Crystal & Space group & System & Theory & Remark & Result \\
\hline
hexagonal InMg2N & P63/mmc & - & PET-OMAD-S (machine-learned potential) & - & enthalpy of formation -0.5 eV atom⁻¹ \\
monoclinic ordered MoS1.2Se0.8 & Cm & 2D form, 2 layers & HSE06+D3(BJ) & - & computed energy gap 1.7 eV \\
triclinic Ag2SrGeS3Se & P1 & Te substitutional on S (site 3 of 3), 1 in 12 & PBEsol & - & substitutional energy 0.9 eV \\
orthorhombic Ga2GeO5 & Pnnm & C substitutional on Ga (5-fold site), 1 in 8 & MACE-MPA-0 (machine-learned potential) & - & substitutional energy 4.8 eV \\
rhombohedral Y8GeP3S4 & R-3m & neutral P vacancy defect, 32-atom cell, from the pure elements & PBEsol & - & energy of formation 3.9 eV \\
LaYCu2O4 & P-3m1 & (11-20) surface, 5.5 Å film & HISS+SOC & - & VBM depth below vacuum 4.9 eV \\
tetragonal Y2SiSe & P4/mmm & neutral Si vacancy defect, 32-atom cell, from the pure elements & r2SCAN & doubtful: it includes the strain energy of another functional's geometry & energy of formation 1.8 eV \\
half-Heusler PdZrGe & - & Hf substitutional on Zr, 1 in 8 & evGW0@r2SCAN & - & computed widest gap in the density of states around EF 1.041 eV; computed E_gap (HOMO-LUMO) 1.041 eV \\
hexagonal In2AgNi3 & P-6m2 & - & PBEsol & - & average DOS within approximately ±0.4 eV of the Fermi level 0.741 states/eV per atom \\
Ca3RuFe2O9 & P-3m1 & - & PBEsol & - & volume 11 Å^3/atom \\
monoclinic Zn3Mg3S5Se & Cm & neutral antisite Zn on the Mg sublattice (next to 4 S), 36-atom cell & HSE06 & - & mean outward relaxation of the nearest neighbours around the defect -0.072 angstrom; maximum host-atom displacement 0.078 angstrom \\
rhombohedral TaYN2 & R-3m & - & HSE06 & - & computed energy gap 0.0 eV \\
trigonal Al3Ga2NiSc3 & P31m & Cd substitutional on Ga, 1 in 6 & r2SCAN+SOC & - & average DOS within approximately ±0.4 eV of the Fermi level 0.328 states/eV per atom \\
trigonal Sn2Cu3Ni6Sb & P-3m1 & - & optPBE-vdW & - & average DOS within approximately ±0.4 eV of the Fermi level 0.540 states/eV per atom \\
monoclinic ordered GaP0.25As0.625Sb0.125 & Pm & Al substitutional on Ga (site 5 of 8), 1 in 16 & r2SCAN & - & computed widest gap in the density of states around EF 0.486 eV; computed E_gap (HOMO-LUMO) 0.486 eV \\
rhombohedral Sb2Se2Te & R3m & Cl substitutional on Te, 1 in 7 & rVV10 & - & substitutional energy -0.6 eV \\
cubic CrV6Ge & Pm-3 & neutral H in an interstitial position, 32-atom cell & r2SCAN & - & maximum host-atom displacement 0.091 angstrom \\
rhombohedral CuCo & R-3m & (10-11) facet, 4.3 Å film & HISS & doubtful & work function φ 4.5 eV \\
Y2PdGe & Amm2 & (110) surface, 11.5 Å film & rMS-RPBEl & - & work function φ 3.5 eV \\
monoclinic Sc2YTe4 & C2/m & (001) facet, 6.4 Å film & HSE03 & - & computed energy gap 0.0 eV \\
AlSiO3 & P-31m & (10-10) surface, 4.1 Å film & HISS & - & computed energy gap 5.1 eV \\
tetragonal NiCaSb2 & P4/nmm & (100) facet, 8.6 Å film & mBEEF & doubtful: it includes the strain energy of another functional's geometry & γ_surf 0.6 J/m^2 \\
tetragonal SnSc3O & P4/mbm & (100) facet, 12.3 Å film & optB86b-vdW & - & computed energy gap 0.0 eV \\
Ag3GeS4 & Pmn21 & - & vdW-DF-cx & - & average DOS within approximately ±0.4 eV of the Fermi level 0.599 states/eV per atom \\
tetragonal Ru2V3 & P4/mmm & (110) facet, 4.2 Å film & r2SCAN+rVV10 & - & average DOS within approximately ±0.2 eV of the Fermi level 1.189 states/eV per atom \\
orthorhombic PtBa3As4 & Immm & neutral He in an interstitial position, 40-atom cell & r2SCAN+D3(BJ) & - & computed E_gap (HOMO-LUMO) 0.000 eV \\
orthorhombic Mo2W3Nb3 & Immm & (100) facet, 9.0 Å film & optB88-vdW & - & work function φ 4.2 eV \\
triclinic Pb3SeTe2 & P-1 & - & HSE06 & - & computed widest gap in the density of states around EF 0.925 eV; computed E_gap (HOMO-LUMO) 0.925 eV \\
tetragonal AlAu4Ti3 & I4/mmm & (100) facet, 8.8 Å film & r2SCAN & - & magnetic moment per atom 0.4 μB/atom \\
NbCo4Ni & F-43m & Hf substituting for Nb, 1 in 4 & AM05 & doubtful & total spin moment ms of the cell 19 μB \\
orthorhombic Al5GaPAs5 & Pmm2 & neutral As vacancy defect (site 4 of 5), 24-atom cell, from the pure elements & HSE06 & doubtful: it includes the strain energy of another functional's geometry & energy of formation 4.3 eV \\
WTa2B2 & - & (100)-cut slab, about 12 Å thick (on the ordered crystal's own axes), with Nb for the outermost Ta & r2SCAN & - & average DOS within approximately ±0.2 eV of the Fermi level 0.465 states/eV per atom \\